Computed values

| Formula | Symmetry | Functional | Bulk modulus [GPa] |
|---|---|---|---|
| ZrRuMnAl intermetallic | F-43m | MACE-MPA-0 (machine-learned potential) | 145 |